## C3H12InN [R3m], at 3 GPa
PBEsol+D3(BJ)+SOC results
remark: doubtful
hole mass (harmonic mean over directions): 1.090 m_e

## MgB4 [Pnma]
PBEsol results
hole mass (harmonic mean over directions): 0.268 m_e